Simulation summary

With r²SCAN+rVV10, we obtain for AlBiSe2F4 (P21/c) a total magnetic moment per atom of 0.0 μB per atom.